crystal  symmetry  theory  mean density of states in a window of roughly ±0.2 eV centred on E_F [states/eV per atom]
Ir-Ni compound Ir4Ni5  I4/mmm  hybrid DFT (HSE06)  0.901